DFT results

When Nb2Ir2GeSi [Pm, monoclinic] is calculated with r2SCAN, the mean electron effective mass is 0.28 electron masses. We ran r2SCAN on SrIr3Sn2 [P6/mmm, hexagonal] and found that its volume is 20.3 Å³ per atom. When Be3Mn4Si3O12Te [P-43n] is calculated with r2SCAN+U, the elastic constant (C11) is 167 GPa, the elastic constant (C12) is 96.7 GPa and the elastic constant (C44) is 54.4 GPa. When Cs2AgCaF6 [P4/mmm, tetragonal] is calculated with r2SCAN, the volume is 17.9 Å³ per atom. We ran r2SCAN+rVV10 on CsTl2AgI4 [Cmcm, orthorhombic] and found that its mean Bader basin volume (Cs) is 41.8 Å³, its mean Bader basin volume (Tl) is 33.0 Å³, its mean Bader basin volume (Ag) is 25.0 Å³ and its mean Bader basin volume (I) is 51.9 Å³. We ran r2SCAN on Y10FeAl3 [P6_3/mmc, hexagonal] and found that its net magnetic moment is 0.00 μB per atom. We ran r2SCAN on Sm6TcO12 [R-3, rhombohedral] and found that its formation energy is -3.30 eV per atom. We ran r2SCAN on IrPd2Sb6 [P-31m, trigonal] and found that its electrons per atom (filled shells, Sb 5p) is 3.2 and its band centre from the Fermi level (filled shells, Sb 5p) is -3.19 eV. We ran r2SCAN on LaCu2Zn5 [Immm, orthorhombic] and found that its interband ε2 (3 eV) is 6.6 and its interband ε2 (5 eV) is 6.5. When Pb4HgF10 [R-3m] is calculated with HSE06, the theoretical band gap is 3.75 eV. When HfNi2Cu [I4/mmm, tetragonal] is calculated with r2SCAN, the formation energy is -0.34 eV per atom. We ran r2SCAN+U+rVV10 on KLiVCl6 [C2, monoclinic] and found that its mean electron effective mass is 9.10 electron masses.